Simulation summary

formula, space group, system, theory, result, measured
tetragonal CuMoRbS4, "I-4, #82", -, DFT (r2SCAN), mean atomic volume 25.8 Å^3/atom, -
orthorhombic AgCsSe, "Pnma, #62", -, r2SCAN+rVV10, mean atomic volume 40.9 Å^3/atom, -
orthorhombic Li4O8Ti3, "F222, #22", element: Li, the filling of voids (a learned potential's choice of filling), inserted Li per f.u. 1, -
triclinic Al2Fe3Si3, "P-1, #2", -, DFT (PBE), magnetization M 0.00 μB/atom, -
karelianite (O3V2), -, -, r2SCAN+U, theoretical density 4.90 g/cm^3; energy relative to the most stable decomposition products -37 meV/atom, "density 5.01 g/cm³ (rhombohedral, X-ray density)"
orthorhombic AuO2Rb, "Cmcm, #63", -, r2SCANh, magnetization M 0.00 μB/atom, -
hexagonal AgMgTb, "P-62m, #189", -, DFT (PBE), mean atomic volume 23.9 Å^3/atom, -
orthorhombic AuBeKS2, "Cmme, #67", -, HSEsol, computed smallest direct gap 1.85 eV; computed SOC-corrected band gap 1.58 eV; theoretical density 4.72 g/cm^3; energy relative to the most stable decomposition products 53 meV/atom, -
trigonal As4BaSn4Sr, "P-3m1, #164", -, hybrid DFT (HSE06), computed bandgap energy 0.22 eV, -
monoclinic Pt3S3SeTl2, "Pm, #6", -, r2SCAN+rVV10, mean atomic volume 21.1 Å^3/atom, -
LuBr3, R-3, -, r2SCAN+D4, magnetization M 0.00 μB/atom, -
PdPb7, I4/m, -, DFT (r2SCAN), theoretical density 11.05 g/cm^3; crystal binding energy relative to isolated atoms 3.05 eV atom⁻¹; N(EF) 0.445 per eV per atom, -